Relaxed structures from a DFT study of interstitial Zn at the Frank partial of vacancy type in Si (Fd-3m)

They can include metastable forms and reference structures, such as a clean host or a free molecule. Learned potentials proposed many of the starting structures, and made any amorphous part.

The defect in the dipole's cell (Si616Zn), relaxed in r2SCAN:
617
Lattice="21.269 -20.057 -2.2998 19.0102 20.057 1.6686 0 0 15.3992" pbc="T T T"
Si 31.858 -7.094 -0.556
Si 34.04 -6.103 -0.575
Si 34.062 -3.721 -0.593
Si 29.556 -3.312 -0.569
Si 36.276 -2.804 -0.62
Si 22.983 -13.394 -0.359
Si 23.013 -11.045 -0.363
Si 29.709 -10.621 -0.445
Si 25.242 -10.185 -0.393
Si 25.27 -7.832 -0.393
Si 20.734 -7.297 -0.356
Si 27.459 -6.857 -0.433
Si 20.731 -4.989 -0.352
Si 27.476 -4.499 -0.407
Si 22.934 -4.215 -0.362
Si 18.604 -1.135 -0.367
Si 18.419 -17.28 -0.339
Si 20.694 -16.528 -0.345
Si 20.727 -14.179 -0.338
Si 16.174 -13.315 -0.298
Si 16.191 -10.95 -0.29
Si 18.474 -10.338 -0.326
Si 18.493 -8.019 -0.334
Si 14.017 -6.864 -0.288
Si 14.036 -4.533 -0.325
Si 16.343 -4.164 -0.343
Si 22.773 -1.932 -0.294
Si 11.751 -9.687 -0.183
Si 11.726 -7.304 -0.157
Si 24.884 -1.105 -0.224
Si 7.346 -6.033 -0.076
Si 24.887 1.166 -0.128
Si 7.383 -3.621 -0.039
Si 9.655 -2.878 -0.044
Si 2.808 -0.381 0.044
Si 27.177 1.396 0.025
Si 7.306 0.44 0.132
Si 9.543 -0.347 0.246
Si 30.724 0.316 1.018
Si 32.959 -0.452 1.184
Si 30.744 -3.969 1.343
Si 32.905 -2.901 1.301
Si 13.184 -1.362 1.277
Si 39.691 -0.383 1.305
Si 37.444 0.39 1.278
Si 30.73 -6.38 1.384
Si 15.462 -1.139 1.432
Si 30.597 2.94 1.356
Si 32.872 3.663 1.369
Si 32.907 6.09 1.412
Si 26.36 -13.268 1.539
Si 26.388 -10.894 1.527
Si 28.572 -9.906 1.488
Si 28.609 -7.521 1.482
Si 24.116 -7.148 1.539
Si 26.302 -3.877 1.534
Si 15.445 1.125 1.526
Si 21.846 -17.29 1.578
Si 24.106 -16.493 1.571
Si 17.303 -14.125 1.618
Si 24.129 -14.132 1.563
Si 19.582 -13.426 1.592
Si 19.612 -11.087 1.594
Si 21.866 -10.322 1.566
Si 15.1 -10.088 1.643
Si 21.889 -7.989 1.565
Si 15.101 -7.743 1.629
Si 17.392 -7.24 1.593
Si 17.417 -4.942 1.582
Si 24.114 -4.819 1.557
Si 19.636 -4.227 1.576
Si 12.963 -3.646 1.598
Si 19.618 -1.921 1.565
Si 21.762 -1.15 1.626
Si 17.554 1.945 1.602
Si 26.252 6.926 1.626
Si 28.516 7.474 1.562
Si 28.495 9.83 1.561
Si 24.071 10.99 1.623
Si 24.085 13.352 1.63
Si 12.825 -10.634 1.718
Si 26.086 -1.58 1.704
Si 21.725 1.151 1.675
Si 17.361 4.222 1.68
Si 23.939 4.196 1.671
Si 12.773 4.407 1.74
Si 26.236 4.585 1.659
Si 19.558 5.003 1.672
Si 19.544 7.31 1.678
Si 14.989 7.792 1.715
Si 21.78 8.043 1.661
Si 15.02 10.149 1.717
Si 21.792 10.362 1.654
Si 17.244 11.034 1.687
Si 17.274 13.387 1.683
Si 19.527 14.185 1.664
Si 19.554 16.535 1.67
Si 21.826 17.293 1.663
Si 8.398 -6.958 1.842
Si 10.65 -6.353 1.794
Si 10.658 -3.937 1.839
Si 23.869 1.92 1.776
Si 12.799 6.782 1.754
Si 10.562 10.566 1.768
Si 3.967 -3.546 1.913
Si 6.236 -2.789 1.901
Si 3.982 2.799 1.946
Si 10.69 3.138 1.933
Si 6.221 3.653 1.937
Si 6.231 6.044 1.911
Si 8.412 7.036 1.879
Si 6.185 -0.382 2.031
Si 27.699 0.129 2.017
Si 3.946 0.408 1.981
Si 10.566 0.677 2.228
Si 29.732 -0.69 2.921
Si 12.611 -0.114 3.145
Si 34.068 0.394 3.137
Si 34.041 -3.671 3.236
Si 29.589 -3.167 3.23
Si 36.272 -2.798 3.227
Si 36.305 -0.401 3.19
Si 31.867 -7.097 3.303
Si 34.035 -6.07 3.263
Si 34.011 2.814 3.275
Si 36.282 3.565 3.264
Si 29.611 3.988 3.346
Si 29.71 -10.619 3.406
Si 27.474 -6.812 3.415
Si 27.506 -4.434 3.43
Si 16.459 -1.9 3.377
Si 14.238 1.579 3.448
Si 29.608 6.42 3.403
Si 31.855 7.032 3.357
Si 18.42 -17.281 3.516
Si 20.695 -16.527 3.507
Si 20.727 -14.177 3.512
Si 22.985 -13.389 3.491
Si 23.017 -11.038 3.486
Si 18.469 -10.343 3.523
Si 25.247 -10.17 3.456
Si 18.489 -8.024 3.515
Si 25.282 -7.811 3.456
Si 20.728 -7.302 3.494
Si 20.722 -4.995 3.499
Si 14.032 -4.541 3.522
Si 16.339 -4.169 3.506
Si 22.922 -4.222 3.49
Si 18.603 -1.138 3.48
Si 18.561 1.161 3.531
Si 25.161 10.131 3.541
Si 27.423 10.724 3.493
Si 16.17 -13.322 3.552
Si 16.186 -10.958 3.56
Si 14.012 -6.874 3.559
Si 22.76 -1.941 3.556
Si 24.869 -1.12 3.623
Si 20.704 1.934 3.592
Si 27.312 3.68 3.579
Si 13.976 3.859 3.639
Si 20.65 4.24 3.595
Si 16.164 4.81 3.615
Si 22.863 4.965 3.595
Si 16.158 7.136 3.632
Si 22.879 7.265 3.585
Si 25.163 7.784 3.555
Si 18.381 7.99 3.608
Si 18.397 10.323 3.607
Si 20.647 11.1 3.583
Si 13.911 13.228 3.645
Si 20.673 13.439 3.584
Si 16.13 14.125 3.612
Si 22.948 14.148 3.561
Si 16.151 16.49 3.605
Si 18.405 17.296 3.598
Si 11.749 -9.704 3.661
Si 11.721 -7.315 3.691
Si 24.849 1.147 3.728
Si 11.664 7.471 3.692
Si 11.701 9.857 3.688
Si 13.882 10.857 3.652
Si 7.341 -6.016 3.771
Si 7.38 -3.61 3.81
Si 9.655 -2.876 3.805
Si 9.555 6.308 3.802
Si 2.808 -0.381 3.895
Si 0.559 0.39 3.87
Si 27.126 1.383 3.885
Si 7.359 2.871 3.865
Si 9.544 3.881 3.852
Si 7.306 0.439 3.982
Si 9.544 -0.346 4.095
Si 30.73 0.351 4.918
Si 32.962 -0.439 5.04
Si 13.186 -1.362 5.125
Si 37.44 0.39 5.13
Si 30.72 -6.348 5.215
Si 30.73 -3.912 5.163
Si 32.907 -2.882 5.157
Si 39.689 -0.382 5.155
Si 30.603 2.908 5.233
Si 32.872 3.652 5.222
Si 28.571 -9.897 5.333
Si 28.61 -7.509 5.326
Si 15.464 -1.139 5.282
Si 32.905 6.076 5.264
Si 21.845 -17.29 5.43
Si 24.105 -16.492 5.421
Si 24.13 -14.131 5.412
Si 19.581 -13.426 5.442
Si 26.36 -13.265 5.387
Si 19.611 -11.087 5.443
Si 26.389 -10.89 5.375
Si 21.866 -10.321 5.415
Si 21.889 -7.988 5.413
Si 17.389 -7.242 5.442
Si 24.116 -7.146 5.387
Si 17.412 -4.944 5.432
Si 24.118 -4.818 5.402
Si 19.63 -4.229 5.426
Si 26.308 -3.872 5.377
Si 12.963 -3.646 5.445
Si 19.611 -1.923 5.415
Si 15.447 1.125 5.379
Si 28.542 7.37 5.352
Si 28.508 9.763 5.379
Si 17.302 -14.126 5.469
Si 15.098 -10.09 5.493
Si 15.099 -7.745 5.478
Si 21.753 -1.152 5.476
Si 21.71 1.148 5.531
Si 17.558 1.943 5.455
Si 17.359 4.219 5.53
Si 23.946 4.185 5.516
Si 26.248 4.572 5.506
Si 19.556 5.002 5.522
Si 26.256 6.91 5.47
Si 19.542 7.309 5.528
Si 21.776 8.043 5.51
Si 21.79 10.362 5.503
Si 17.246 11.034 5.537
Si 24.067 10.992 5.47
Si 17.276 13.387 5.533
Si 24.084 13.354 5.478
Si 19.528 14.185 5.514
Si 19.555 16.535 5.52
Si 21.827 17.294 5.513
Si 12.823 -10.637 5.568
Si 10.65 -6.353 5.639
Si 26.069 -1.582 5.557
Si 23.852 1.913 5.634
Si 12.775 4.403 5.588
Si 12.802 6.776 5.601
Si 14.991 7.787 5.566
Si 15.024 10.144 5.569
Si 10.567 10.562 5.624
Si 8.398 -6.959 5.669
Si 10.658 -3.938 5.687
Si 8.413 7.037 5.729
Si 3.968 -3.547 5.763
Si 6.236 -2.79 5.753
Si 3.948 0.408 5.831
Si 3.982 2.799 5.796
Si 10.691 3.134 5.782
Si 6.221 3.654 5.787
Si 6.232 6.045 5.761
Si 6.186 -0.382 5.882
Si 27.688 0.118 5.865
Si 10.566 0.675 6.078
Si 29.719 -0.7 6.784
Si 36.304 -0.402 7.045
Si 12.611 -0.117 6.994
Si 34.065 0.393 6.999
Si 31.871 -7.105 7.122
Si 34.036 -6.072 7.108
Si 34.042 -3.672 7.086
Si 29.589 -3.178 7.084
Si 36.273 -2.799 7.078
Si 34.008 2.812 7.133
Si 36.28 3.564 7.118
Si 29.711 -10.622 7.247
Si 16.46 -1.897 7.228
Si 29.611 3.98 7.217
Si 31.854 7.029 7.206
Si 22.985 -13.389 7.34
Si 23.018 -11.038 7.335
Si 25.248 -10.17 7.305
Si 25.282 -7.811 7.303
Si 20.728 -7.302 7.342
Si 27.474 -6.815 7.263
Si 20.722 -4.995 7.346
Si 27.503 -4.437 7.276
Si 22.921 -4.223 7.334
Si 18.604 -1.136 7.333
Si 14.235 1.578 7.297
Si 29.608 6.414 7.253
Si 27.424 10.722 7.3
Si 18.416 -17.279 7.371
Si 20.693 -16.527 7.359
Si 20.728 -14.176 7.362
Si 16.17 -13.32 7.403
Si 16.187 -10.955 7.409
Si 18.47 -10.342 7.372
Si 18.489 -8.023 7.364
Si 14.015 -6.866 7.407
Si 14.034 -4.535 7.372
Si 16.341 -4.165 7.357
Si 22.751 -1.942 7.406
Si 18.563 1.163 7.388
Si 27.312 3.67 7.435
Si 20.652 4.241 7.442
Si 22.866 4.965 7.436
Si 22.881 7.265 7.429
Si 25.165 7.787 7.394
Si 25.161 10.133 7.383
Si 20.648 11.1 7.433
Si 20.674 13.438 7.434
Si 22.949 14.148 7.411
Si 18.404 17.297 7.447
Si 11.749 -9.69 7.507
Si 11.725 -7.306 7.538
Si 24.858 -1.123 7.475
Si 20.707 1.935 7.452
Si 13.976 3.858 7.49
Si 16.165 4.807 7.466
Si 16.16 7.131 7.482
Si 11.668 7.462 7.539
Si 18.381 7.989 7.458
Si 11.71 9.843 7.532
Si 18.398 10.322 7.457
Si 13.881 10.865 7.495
Si 13.909 13.244 7.483
Si 16.131 14.128 7.46
Si 16.148 16.493 7.452
Si 7.347 -6.033 7.618
Si 24.849 1.144 7.581
Si 7.383 -3.621 7.659
Si 9.656 -2.879 7.655
Si 2.809 -0.381 7.743
Si 0.561 0.39 7.718
Si 27.128 1.369 7.738
Si 7.359 2.87 7.714
Si 9.544 3.879 7.701
Si 9.557 6.304 7.65
Si 7.307 0.439 7.833
Si 9.543 -0.348 7.945
Si 30.703 0.304 8.788
Si 32.95 -0.455 8.894
Si 30.738 -6.397 9.045
Si 30.751 -3.991 8.982
Si 32.904 -2.906 9.013
Si 13.185 -1.363 8.977
Si 39.694 -0.383 9.003
Si 37.448 0.392 8.978
Si 15.463 -1.139 9.133
Si 30.591 2.928 9.127
Si 32.865 3.654 9.078
Si 32.903 6.083 9.117
Si 26.36 -13.27 9.236
Si 26.387 -10.897 9.223
Si 28.572 -9.91 9.178
Si 28.611 -7.527 9.168
Si 24.115 -7.15 9.235
Si 24.112 -4.822 9.248
Si 26.299 -3.883 9.222
Si 15.442 1.125 9.229
Si 28.52 7.463 9.152
Si 28.495 9.822 9.201
Si 21.847 -17.291 9.278
Si 24.106 -16.494 9.27
Si 17.303 -14.12 9.321
Si 24.129 -14.133 9.261
Si 19.582 -13.426 9.291
Si 19.613 -11.085 9.292
Si 21.867 -10.322 9.264
Si 15.108 -10.07 9.34
Si 21.889 -7.989 9.261
Si 15.107 -7.729 9.326
Si 17.398 -7.231 9.292
Si 17.421 -4.935 9.282
Si 19.64 -4.222 9.276
Si 12.963 -3.647 9.296
Si 19.615 -1.917 9.268
Si 21.758 -1.146 9.329
Si 17.551 1.944 9.306
Si 26.243 4.593 9.345
Si 26.256 6.932 9.313
Si 24.071 10.991 9.317
Si 24.085 13.352 9.326
Si 12.834 -10.611 9.415
Si 26.063 -1.591 9.401
Si 21.728 1.155 9.389
Si 17.361 4.221 9.381
Si 23.945 4.198 9.362
Si 12.774 4.404 9.44
Si 19.559 5.003 9.371
Si 19.545 7.31 9.378
Si 14.991 7.788 9.412
Si 21.781 8.042 9.358
Si 15.023 10.146 9.411
Si 21.793 10.361 9.352
Si 17.246 11.034 9.386
Si 17.276 13.387 9.382
Si 19.528 14.185 9.364
Si 19.555 16.535 9.369
Si 21.827 17.293 9.362
Si 8.402 -6.967 9.528
Si 10.651 -6.353 9.49
Si 10.658 -3.938 9.538
Si 23.876 1.924 9.493
Si 12.802 6.777 9.454
Si 10.569 10.557 9.455
Si 3.968 -3.548 9.612
Si 6.238 -2.795 9.601
Si 3.983 2.798 9.645
Si 10.69 3.135 9.633
Si 6.221 3.653 9.635
Si 6.232 6.044 9.609
Si 8.413 7.035 9.574
Si 6.187 -0.385 9.731
Si 27.701 0.089 9.717
Si 3.948 0.406 9.681
Si 10.565 0.674 9.927
Si 29.682 -0.969 10.523
Si 12.609 -0.117 10.845
Si 34.071 0.384 10.839
Si 34.039 -6.098 10.95
Si 34.059 -3.714 10.92
Si 29.552 -3.343 10.88
Si 36.275 -2.803 10.925
Si 36.311 -0.403 10.885
Si 31.86 -7.097 10.989
Si 33.989 2.816 10.995
Si 36.268 3.566 10.975
Si 29.573 4.229 10.989
Si 29.581 6.576 11.044
Si 29.708 -10.621 11.1
Si 27.456 -6.87 11.109
Si 27.469 -4.515 11.114
Si 16.46 -1.897 11.079
Si 14.232 1.578 11.149
Si 31.862 7.064 11.052
Si 18.419 -17.284 11.215
Si 20.694 -16.53 11.205
Si 20.725 -14.18 11.211
Si 22.981 -13.396 11.19
Si 23.011 -11.047 11.185
Si 18.488 -10.318 11.222
Si 25.239 -10.189 11.154
Si 18.504 -8.003 11.214
Si 25.267 -7.838 11.152
Si 20.742 -7.287 11.192
Si 20.736 -4.98 11.198
Si 14.035 -4.535 11.223
Si 16.343 -4.165 11.207
Si 22.938 -4.208 11.188
Si 18.604 -1.135 11.184
Si 18.559 1.163 11.235
Si 25.168 7.791 11.246
Si 25.162 10.135 11.236
Si 27.429 10.711 11.165
Si 16.2 -13.267 11.252
Si 16.209 -10.915 11.259
Si 14.016 -6.866 11.259
Si 22.766 -1.925 11.259
Si 24.877 -1.102 11.323
Si 20.702 1.938 11.298
Si 27.318 3.727 11.276
Si 13.976 3.859 11.34
Si 20.654 4.243 11.293
Si 16.164 4.811 11.315
Si 22.868 4.969 11.288
Si 16.158 7.136 11.331
Si 22.883 7.268 11.28
Si 18.382 7.99 11.307
Si 18.398 10.323 11.307
Si 13.881 10.858 11.339
Si 20.649 11.099 11.282
Si 13.911 13.231 11.324
Si 20.675 13.438 11.284
Si 16.13 14.125 11.309
Si 22.95 14.146 11.26
Si 16.151 16.49 11.301
Si 18.405 17.296 11.296
Si 11.752 -9.689 11.361
Si 11.725 -7.305 11.391
Si 24.9 1.168 11.44
Si 11.664 7.471 11.389
Si 11.701 9.856 11.381
Si 7.347 -6.033 11.47
Si 7.383 -3.621 11.51
Si 9.656 -2.879 11.505
Si 9.555 6.308 11.499
Si 2.809 -0.382 11.594
Si 0.561 0.389 11.569
Si 27.207 1.398 11.575
Si 7.359 2.871 11.564
Si 9.544 3.881 11.55
Si 7.306 0.438 11.682
Si 9.543 -0.348 11.795
Si 30.79 -0.382 12.51
Si 33.076 -0.588 12.733
Zn 29.639 1.594 12.747
Si 13.184 -1.363 12.827
Si 37.442 0.386 12.829
Si 30.717 -6.368 12.917
Si 30.722 -3.946 12.866
Si 32.958 -2.985 12.864
Si 39.691 -0.384 12.853
Si 32.9 3.753 12.933
Si 28.571 -9.911 13.033
Si 28.607 -7.529 13.026
Si 15.462 -1.139 12.983
Si 30.55 3.664 13.018
Si 32.945 6.149 12.965
Si 21.847 -17.291 13.127
Si 24.106 -16.495 13.12
Si 24.128 -14.134 13.112
Si 19.583 -13.425 13.142
Si 26.359 -13.271 13.087
Si 19.613 -11.084 13.143
Si 26.386 -10.898 13.075
Si 21.868 -10.322 13.115
Si 21.89 -7.989 13.113
Si 17.4 -7.229 13.143
Si 24.117 -7.154 13.087
Si 17.423 -4.934 13.132
Si 24.12 -4.825 13.103
Si 19.642 -4.22 13.126
Si 26.319 -3.903 13.076
Si 12.963 -3.647 13.147
Si 19.619 -1.916 13.118
Si 15.442 1.125 13.079
Si 28.534 7.43 13.058
Si 28.503 9.799 13.079
Si 17.304 -14.119 13.165
Si 15.112 -10.065 13.195
Si 15.109 -7.726 13.18
Si 26.065 -1.612 13.245
Si 21.762 -1.144 13.18
Si 21.73 1.156 13.225
Si 17.551 1.945 13.155
Si 17.36 4.223 13.23
Si 23.945 4.203 13.216
Si 26.244 4.598 13.204
Si 19.558 5.004 13.221
Si 26.257 6.935 13.17
Si 19.545 7.311 13.228
Si 21.781 8.044 13.209
Si 21.793 10.362 13.203
Si 17.245 11.034 13.236
Si 24.071 10.991 13.17
Si 17.274 13.386 13.232
Si 24.086 13.352 13.178
Si 19.527 14.184 13.213
Si 19.555 16.534 13.219
Si 21.827 17.292 13.212
Si 12.838 -10.605 13.27
Si 10.651 -6.353 13.342
Si 23.875 1.93 13.333
Si 12.773 4.408 13.289
Si 12.799 6.782 13.302
Si 14.989 7.792 13.263
Si 15.021 10.149 13.263
Si 10.563 10.563 13.315
Si 8.402 -6.967 13.382
Si 10.658 -3.938 13.389
Si 8.412 7.036 13.426
Si 3.968 -3.548 13.462
Si 6.238 -2.795 13.452
Si 3.948 0.406 13.531
Si 3.983 2.797 13.495
Si 10.689 3.137 13.482
Si 6.221 3.653 13.485
Si 6.231 6.044 13.459
Si 6.187 -0.385 13.581
Si 27.724 0.044 13.608
Si 10.565 0.676 13.777
Si 29.713 -0.913 14.496
Si 36.305 -0.405 14.743
Si 12.608 -0.116 14.694
Si 34.065 0.386 14.685
Si 34 2.819 14.82
Si 36.276 3.568 14.811
Si 16.461 -1.897 14.928
Si 31.865 7.072 14.913
Si 14.232 1.58 14.998
Si 29.565 4.262 15.038
Si 29.583 6.6 15.036
Si 27.429 10.712 15.026
Si 18.565 1.164 15.08
Si 20.709 1.937 15.142
Si 27.309 3.713 15.133
Si 20.653 4.243 15.143
Si 22.866 4.97 15.142
Si 22.882 7.269 15.132
Si 25.166 7.791 15.102
Si 25.162 10.135 15.09
Si 20.649 11.099 15.133
Si 20.674 13.438 15.134
Si 22.949 14.146 15.111
Si 18.404 17.295 15.146
Si 13.975 3.861 15.189
Si 16.164 4.812 15.165
Si 16.158 7.137 15.181
Si 11.664 7.472 15.241
Si 18.382 7.99 15.157
Si 11.701 9.857 15.235
Si 18.397 10.323 15.157
Si 13.879 10.862 15.195
Si 13.907 13.236 15.184
Si 16.128 14.125 15.16
Si 16.149 16.49 15.152
Si 0.56 0.389 15.418
Si 7.359 2.872 15.414
Si 9.543 3.882 15.401
Si 9.555 6.309 15.351
